First-principles data

crystal  symmetry  system  method  remark  result
Ag2AlF5  Immm  -  AM05  -  direction-averaged hole mass mh (harmonic mean) 5.186 m_0
half-Heusler NaCdAs  -  -  HSE06  doubtful: the gap is so narrow that the bands may be inverted  direction-averaged hole mass mh (harmonic mean) 0.056 m_0
Cs4Au2Cu2TeSe2S  P1  -  PBEsol  doubtful: it relaxed to a cell whose proportions differ from the given one's by over 8%  direction-averaged hole mass mh (harmonic mean) 0.424 m_0; G_VRH 5.66 GPa; Young's modulus (Voigt–Reuss–Hill average) 15.09 GPa; maximum zone-centre phonon frequency ω_max of the modelled cell 381.0 cm⁻¹; mixing energy relative to Cs2AuCuTeSe and Cs2AuCuSeS in the Cm structure 3.473 meV atom⁻¹; Poisson's ratio (Voigt–Reuss–Hill average) 0.333
CsVN2  Fd-3m  -  optB86b-vdW  doubtful  direction-averaged hole mass mh (harmonic mean) 0.257 m_0
Ba2SrS3  P-3m1  -  PBEsol  -  direction-averaged hole mass mh (harmonic mean) 0.540 m_0; G_VRH 28.09 GPa; Young's modulus (Voigt–Reuss–Hill average) 70.61 GPa; stiffness matrix element C11 82.71 GPa; stiffness matrix element C12 26.56 GPa
ditin trioxide  R-3  nanosheet, 1 layer  r2SCAN  -  direction-averaged hole mass mh (harmonic mean) 1.250 m_0
AlAsSiS  P3m1  nanosheet, 1 layer  LDA  -  direction-averaged hole mass mh (harmonic mean) 0.170 m_0
KLuO2  P63/mmc  -  PBEsol  -  direction-averaged hole mass mh (harmonic mean) 1.210 m_0; G_VRH 56.56 GPa; Young's modulus (Voigt–Reuss–Hill average) 141.0 GPa; stiffness matrix element C11 212.8 GPa; stiffness matrix element C12 56.86 GPa
Rb3Cd2Cl7  I4/mmm  -  LDA  doubtful  direction-averaged hole mass mh (harmonic mean) 1.764 m_0
Fr3Ag3Sb2  R-3m  -  N12  -  direction-averaged hole mass mh (harmonic mean) 0.649 m_0; G_VRH 6.91 GPa; Young's modulus (Voigt–Reuss–Hill average) 18.03 GPa; stiffness matrix element C11 25.90 GPa; stiffness matrix element C12 8.70 GPa; stiffness matrix element C13 9.93 GPa
HfSn4SSe9  Cm  -  EV93  -  direction-averaged hole mass mh (harmonic mean) 0.393 m_0
Ag2HfCl6  P-31m  -  rVV10  doubtful  direction-averaged hole mass mh (harmonic mean) 1.750 m_0
La5Lu3Si8O28  P1  -  r2SCAN  -  direction-averaged hole mass mh (harmonic mean) 4.996 m_0; maximum zone-centre phonon frequency ω_max of the modelled cell 1018 cm⁻¹; mixing energy relative to Lu2Si2O7 and La2Si2O7 in the P43212 structure 20.33 meV atom⁻¹
GeTeSe  P21/c  -  r2SCAN+D3(BJ)  -  direction-averaged hole mass mh (harmonic mean) 0.408 m_0
CuAg2InTiSe4  P-42m  -  M06-SX  doubtful  direction-averaged hole mass mh (harmonic mean) 1.169 m_0
WSTe  Pm  sheet, 1 layer  mTASK  -  direction-averaged hole mass mh (harmonic mean) 0.377 m_0